DFT results

Calculations on a neutral B interstitial defect in TaNb6C3N4 (Cm, No. 8) (42 atoms per supercell) with DFT (PBEsol) yield a N(E) within ~0.4 eV of E_F of 0.360 states/eV per atom.
With optB88-vdW, we obtain for the Mn-Pt-Ni compound Mn2Pt6Ni (Fmmm, No. 69) (remark: not the ground state) a N(E) within ~0.4 eV of E_F of 0.949 states/eV per atom, a spin polarization near the Fermi level of 34.54 % and a largest on-site spin moment of 3.446 Bohr magnetons.
Calculations on a neutral vacancy on the Pd sublattice (8-fold site) in Sr-Pd-In-Sn compound Sr2Pd3InSn4 (P-4m2, No. 115) (30 atoms per supercell) with optB88-vdW yield a N(E) within ~0.4 eV of E_F of 0.444 states/eV per atom.
With r2SCAN+D3(BJ), we obtain for a neutral Mo antisite on the vanadium site (next to 2 S and 4 Se) in MoVS3Se (Pmm2, No. 25) (24 atoms per supercell) a N(E) within ~0.4 eV of E_F of 0.439 states/eV per atom.
Calculations on Hf replacing Nb in Nb-Au compound NbAu2 (P6/mmm, No. 191) (1 of 9 replaced) with r2SCAN+D3(BJ) yield a N(E) within ~0.4 eV of E_F of 0.325 states/eV per atom.
Calculations on the tantalum vanadium tin sulfide TaV2SnS8 (P2/m, No. 10) with r2SCAN meta-GGA yield a N(E) within ~0.4 eV of E_F of 0.368 states/eV per atom, a spin polarization near the Fermi level of 81.63 % and a largest on-site spin moment of 1.623 Bohr magnetons.
With DFT (PBEsol), we obtain for Cu replacing Ga in calcium rhodium gallium silicide CaRh2GaSi (P4/nmm, No. 129) (1 of 6 replaced) (remark: doubtful: it relaxed to a cell whose proportions differ from the given one's by over 8%) a N(E) within ~0.4 eV of E_F of 0.359 states/eV per atom.
Calculations on a neutral vacancy on the Ga sublattice in Mg-Au-Ga compound Mg4Au3Ga (P4/mmm, No. 123) (32 atoms per supercell) with r2SCAN meta-GGA yield a N(E) within ~0.4 eV of E_F of 0.256 states/eV per atom.
With r2SCAN+rVV10, we obtain for Fe replacing Ni in Rh-Co-Ni-Al compound RhCo3Ni2Al6 (Fmmm, No. 69) (1 of 4 replaced) (remark: doubtful) a N(E) within ~0.4 eV of E_F of 0.268 states/eV per atom, a spin polarization near the Fermi level of 20.70 %, a net spin magnetic moment per cell of 3.144 Bohr magnetons and a largest on-site spin moment of 1.047 Bohr magnetons.
Calculations on Cu replacing Al in Ta-Co-Al compound TaCo2Al (Fm-3m, No. 225) (1 of 8 replaced) with HSE06 hybrid DFT yield a N(E) within ~0.4 eV of E_F of 0.375 states/eV per atom, a spin polarization near the Fermi level of -4.35 %, a net spin magnetic moment per cell of 15.87 Bohr magnetons and a largest on-site spin moment of 1.403 Bohr magnetons.
Calculations on Zn replacing Ta in tantalum disulphide (R-3m, No. 166) (doped with 25% zinc) with r2SCAN+SOC yield a N(E) within ~0.4 eV of E_F of 0.551 states/eV per atom.
Calculations on Sc replacing Mo (next to 5 Se and 1 Te) in NbMo3Se7Te (P1, No. 1) (1 of 6 replaced) with r2SCAN+D3(BJ) yield a N(E) within ~0.4 eV of E_F of 0.557 states/eV per atom.